compound & system & functional & remark & thermochemical threshold at 0 K [eV] \\
\hline
the gas-phase ion-pair formation e⁻ + SnH3(OSiMe3) → SnH3⁻ + OSiMe3⁺ (rearranged) + e⁻ & - & B2GP-PLYP-D3(BJ)//ωB97X-D3(BJ) & not checked against measurements & 8.24 \\
the gas-phase dissociative ionization e⁻ + 1,2,4,5-C6H2F4 → C6HF4 (SMILES Fc1[c]c(F)c(F)cc1F) + H⁺ + 2 e⁻ & parent molecule: 1,2,4,5-tetrafluorobenzene & B2GP-PLYP-D3(BJ)//ωB97X-D3(BJ) & this method's mean absolute error is over its lab check's limit & 18.61 \\
gas-phase ion-pair formation e⁻ + Mo(Me-amd)2 → Mo(Me-amd)⁺ + Me-amd⁻ + e⁻ & Me-amd: N,N'-dimethylacetamidinato & PBE0-D3(BJ)//ωB97X-D3(BJ) & not checked against measurements & 8.33 \\
gas-phase dissociative electron attachment e⁻ + InH2(NHMe) → InH2⁻ + NHMe & - & CCSD(T)//ωB97X-D3(BJ) & not checked against measurements & 1.62 \\
gas-phase dissociative electron attachment e⁻ + Hf(SiH3)(OMe)3 → Hf(SiH3)(OMe)2 + OCH3⁻ & - & ωB97M-V//ωB97X-D3(BJ) & not checked against measurements & 3.96 \\
gas-phase dissociative ionization e⁻ + 4-NCC6H4NH2 → C7H5N2⁺ (SMILES N#Cc1ccc([NH])cc1) + H + 2 e⁻ & parent molecule: 4-aminobenzonitrile & r²SCAN-D4//ωB97X-D3(BJ) & - & 12.45 \\
the gas-phase dissociative electron attachment e⁻ + SeO2Cl2 → SeO2Cl⁻ + Cl & - & r²SCAN-D4//ωB97X-D3(BJ) & not checked against measurements & -2.36 \\
gas-phase reaction e + HfF$_{2}$(NH$_{3}$) → HfF(NH$_{3}$) + F⁺ + 2e & - & PBE0-D3(BJ)//ωB97X-D3(BJ) & not checked against measurements; the spin-orbit correction may lower a closed shell slightly too much & 24.00 \\
electron-attachment-induced fragmentation of gaseous Sn(SH) into SH⁻ and a neutral tin atom & - & CCSD(T)//ωB97X-D3(BJ) & not checked against measurements; an atom's spin-orbit lowering may be too small & 0.68 \\
dissociative (e,2e) reaction of gas-phase TiBr leading to Br⁺ and atomic Ti & - & CCSD(T)//ωB97X-D3(BJ) & not checked against measurements; includes a large, rough spin-orbit shift; a ground state's spin is unsure & 15.24 \\
dissociative ionization of gas-phase TaBr$_{5}$ by electron impact to give TaBr$_{4}$⁺ + Br + 2e⁻ & - & PBE0-D3(BJ)//ωB97X-D3(BJ) & not checked against measurements & 9.76 \\
the gas-phase dissociative electron attachment e⁻ + Hf(NH2)(NMe2) → Hf(NH2) + NMe2⁻ & - & r²SCAN-D4//ωB97X-D3(BJ) & not checked against measurements & 3.27 \\
Br⁻ formation from gaseous PBr$_{2}$ by electron-induced ion-pair dissociation, leaving PBr⁺ & - & CCSD(T)//ωB97X-D3(BJ) & not checked against measurements & 8.28 \\
gas-phase dissociative ionization e⁻ + Hhfac → hfac⁺ (rearranged) + H + 2 e⁻ & parent molecule: hexafluoroacetylacetone (enol), hfac: the neutral radical of the hexafluoroacetylacetonato ligand & PBE0-D3(BJ)//ωB97X-D3(BJ) & - & 14.19 \\
gas-phase dissociative ionization e⁻ + MoCp(NO) → Mo(NO) + Cp⁺ + 2 e⁻ & - & PBE0-D3(BJ)//ωB97X-D3(BJ) & not checked against measurements; a ground state's spin is unsure & 11.75 \\
the gas-phase ion-pair formation e⁻ + AlH3(NH3) → AlH2(NH3)⁺ + H⁻ + e⁻ & - & r²SCAN-D4//ωB97X-D3(BJ) & not checked against measurements & 8.57 \\
gas-phase ion-pair formation e⁻ + c-C2H4O → C2H3O⁺ (SMILES [CH]1CO1) + H⁻ + e⁻ & parent molecule: ethylene oxide & PBE0-D3(BJ)//ωB97X-D3(BJ) & not checked against measurements & 11.39 \\
reaction Ru(CO)$_{4}$(N$_{2}$)(g) + e⁻ → Ru(CO)$_{4}$⁻(g) + N$_{2}$(g) & - & B2GP-PLYP-D3(BJ)//ωB97X-D3(BJ) & not checked against measurements & -1.60 \\
the gas-phase dissociative ionization e⁻ + NiCl(OH) → NiCl⁺ + OH + 2 e⁻ & - & ωB97M-V//ωB97X-D3(BJ) & not checked against measurements & 12.85 \\
gas-phase dissociative electron attachment e⁻ + ZrCpBr2 → ZrCpBr + Br⁻ & - & PBE0-D3(BJ)//ωB97X-D3(BJ) & not checked against measurements & 1.16 \\
gas-phase ion-pair formation e⁻ + SeMe(CF3) → SeMe⁺ + CF3⁻ + e⁻ & - & B2GP-PLYP-D3(BJ)//ωB97X-D3(BJ) & not checked against measurements & 9.82 \\
gas-phase dissociative ionization e⁻ + SeMe(CF3) → SeMe + CF3⁺ + 2 e⁻ & - & B2GP-PLYP-D3(BJ)//ωB97X-D3(BJ) & not checked against measurements & 11.73 \\
gas-phase dissociative ionization e⁻ + Me2C=CH2 → CH3C(CH)CH3 + H⁺ + 2 e⁻ & parent molecule: isobutene & CCSD(T)//ωB97X-D3(BJ) & - & 18.38 \\
production of NCO⁻ plus BCl$_{2}$ by dissociative attachment of a free electron to vapor-phase BCl$_{2}$(NCO) & - & r²SCAN-D4//ωB97X-D3(BJ) & not checked against measurements & 2.10 \\